DFT results

ZrIrSn in P-62m, #189 was studied in DFT (r2SCAN), where its resistivity times mean free path along worst axis equals 382 ×10⁻¹⁶ Ω m².

Ni2CoS6 in C2/m, #12 was studied in r²SCAN+rVV10, where its resistivity times mean free path along worst axis equals 64.6 ×10⁻¹⁶ Ω m².

CeP2 in P2_1/c, #14 was studied in DFT (r2SCAN), where its resistivity times mean free path along worst axis equals 186 ×10⁻¹⁶ Ω m² and its spin polarisation of current equals 9 %.

Within DFT (r2SCAN), La2Ni3RuSb4 in P-4m2, #115 is found to have a resistivity times mean free path along worst axis of 36.1 ×10⁻¹⁶ Ω m² and a spin polarisation of current of 13 %.